PBE+D3(BJ) predicts that the (101) facet of CuO (copper(II) oxide) (P4₂/mmc, #131) (slab thickness = 10.2 Å) (remark: doubtful: it includes the strain energy of another functional's geometry) has a surface energy of 0.97 J m⁻².
rigid-ion Morse (force field) predicts that the (100) surface of theta-Al2O3 (C2/m) (17.4 Å film) has a surface energy of 1.73 J m⁻². When Al2O3 (phase not stated) is measured, the mean surface energy is 0.905 J/m² (polycrystal).
GGA-PBE gives ordered MgSe₀.₄Te₀.₆ (100) (C2/m, #12) (slab thickness = 13.7 Å) a surface energy of 0.33 J m⁻².
GGA-PBEsol predicts that AlBN₂ (010) (Cm, #8) (slab thickness = 8.2 Å) has a surface energy of 1.51 J m⁻².
GGA-PBEsol gives ordered Ga₀.₈Al₀.₂N (100) (I-4, #82) (slab thickness = 7.1 Å) a surface energy of 3.49 J m⁻².
GGA-PBE gives intermetallic La₂Cu₂In (101) (P4/mbm, #127) (slab thickness = 7.1 Å) a surface energy of 0.96 J m⁻².
GGA-PBE gives ordered Mg₀.₅Zn₀.₅O (11-20) (R3m, #160) (slab thickness = 8.1 Å) (remark: doubtful: it includes the strain energy of another functional's geometry) a surface energy of 1.19 J m⁻².
SevenNet-0 (machine-learned potential) gives intermetallic RuCoPtNi (110) (P4mm, #99) (slab thickness = 7.4 Å) a surface energy of 2.10 J m⁻².